DFT results

A copper-for-gallium substitution paired with a boron-for-gallium substitution (Cu_{Ga}–B_{Ga}) in GaAs was studied in HSE06, where its acceptor level (0/−1) above Ev equals 0.13 eV, its acceptor level (0/−1) below Ec equals 1.22 eV, its double acceptor level (−1/−2) above Ev equals 0.57 eV and its double acceptor level (−1/−2) below Ec equals 0.78 eV.
Within r2SCAN with HSE06 band edges, a missing bismuth atom (v_{Bi}) in Ba2Bi2O5 (P21/c) is found to have a no. of unpaired e⁻ (charge -3) of 0.00.
A missing beryllium atom (v_{Be}) in Zn3BeTe4 (I-42m) was studied in r2SCAN+rVV10 with HSE06 band edges, where its no. of unpaired e⁻ (charge -1) equals 1 and its no. of unpaired e⁻ (charge -2) equals 0.00.
Within r2SCAN+rVV10, the cubic GeTe(1 1 0) surface (Fm-3m) (GeTe-terminated, with GeTe beneath, from the bulk band edges) is found to have an ionization energy of 4.3 eV.
Within r2SCAN with HSE06 band edges, a manganese-for-beryllium substitution (Mn_{Be}) in Be2PN3 (Cmc21) is found to have a spectral width of the emission at T = 300 K (e⁻ capture, initial q = +1) of 0.67 eV.
Within r²SCAN, the InNb2O6(2 0 -3) surface (C2/m) (terminated by InO2 (out of InO4), with O beneath) is found to have a workfunction of 4.6 eV.
Within r²SCAN, the (103) surface of La2Y2Sn2O (I4/mmm) (ending in Sn over La) is found to have a workfunction of 3.8 eV.
Interstitial Cl in C (Fd-3m) was studied in r2SCAN with HSE06 band edges, where its donor level (+1/0) above Ev equals 1.89 eV, its donor level (+1/0) below Ec equals 3.42 eV, its acceptor level (0/−1) above Ev equals 3.10 eV and its acceptor level (0/−1) below Ec equals 2.21 eV.